Crystal, Case, Theory, Remark, Energy penalty for substitutional occupancy by Mg relative to its most stable state there [eV], Excess energy of the Mg_Cu–V_Cu defect complex over the most favorable Mg state there [eV]
migration of magnesium in the plane of the coincidence interface between Cu(111) and the Ti-terminated (111) face of TiN, "matched at 4:3 surface cells, rotated by 30°, TiN strained by -2.4% and -2.4%", RPBE, the same calculation in r2SCAN missed its lab check; an idealized interface, 0.00, 0.70